Simulation summary

formula  space group  theory  ΔE_f [eV per atom]
Ti6SeO5  P-62m, no. 189  DFT (PBEsol)  -2.16